Calculated properties

* YRh4Ge2 (space group P42/mnm): PBEsol B_0 193 GPa
* Pt5Cu4 (space group I4/mmm): MACE-MPA-0 (machine-learned potential) B_0 193 GPa
* Mn2NbZr (space group No. 225): SevenNet-l3i5 (machine-learned potential) B_0 145 GPa
* TaTiN (space group No. 156): PBEsol B_0 247 GPa
* ordered Li2ZnSi0.5Ge0.5S4 (space group No. 5): SevenNet-l3i5 (machine-learned potential) B_0 42 GPa
* Cd3BeTe3Se (space group No. 160): PBEsol B_0 48 GPa
* GaCuPdIr (space group No. 216): PET-OMat-S (machine-learned potential) B_0 192 GPa
* B5P2AsSb2 (space group No. 1): PBEsol B_0 135 GPa
* SnSc6Mg (space group No. 187): PET-OMat-S (machine-learned potential) B_0 56 GPa
* Cu2Pd5AgFe (space group No. 42): MACE-MPA-0 (machine-learned potential) B_0 145 GPa
* MnSc3C3 (space group No. 63): PET-OMat-S (machine-learned potential) B_0 141 GPa
* Al8Mn4ScHf (space group No. 123): PBEsol B_0 121 GPa
* Ir5CrV4 (space group No. 123): PET-OMat-S (machine-learned potential) B_0 248 GPa
* ordered In0.2Ga0.8Sb (space group No. 82): MACE-MPA-0 (machine-learned potential) B_0 47 GPa
* AgAuAl2O4 (space group P-6m2): SevenNet-l3i5 (machine-learned potential) B_0 160 GPa
* Rb2AsOF5 (space group No. 107): SevenNet-0 (machine-learned potential) B_0 15 GPa
* MnRbKF5 (space group No. 47): r²SCAN B_0 26 GPa
* Mg2CdHgTe4 (space group I-4): PET-OMAD-S (machine-learned potential) B_0 38 GPa
* CuWTi (space group No. 129): EAM (force field) B_0 146 GPa
* Ti3Hf3Ge2Si (space group No. 189): PBEsol B_0 148 GPa
* HfZr5VSb2 (space group Amm2): r²SCAN B_0 111 GPa
* MgSc7Rh2Ag6 (space group I4mm): PET-MAD-S 1.6 (machine-learned potential) B_0 87 GPa
* Cu4CaSbAs (space group No. 65): PET-OMat-S (machine-learned potential) B_0 83 GPa
* Ta5Rh (space group P4/mmm): PET-OMAD-S (machine-learned potential) B_0 199 GPa
* NbIrB3 (space group Cmcm): PET-MAD-S 1.6 (machine-learned potential) B_0 275 GPa
* AgCrTi2 (space group No. 123): SOGGA B_0 146 GPa
* IrSr3C3P2N (space group No. 6): PBEsol B_0 32 GPa
* Ni3Ru5 (space group No. 12): MACE-MPA-0 (machine-learned potential) B_0 265 GPa
* ZnCa4O5 (space group No. 79): rigid-ion Morse (force field) B_0 119 GPa
* Al2GaIn2BAs6 (space group No. 8): PET-OMAD-S (machine-learned potential) B_0 66 GPa
* GaHgSbTe (space group No. 160): PBEsol B_0 46 GPa
* SnCaSeS (space group No. 119): PBEsol+D3(BJ) B_0 63 GPa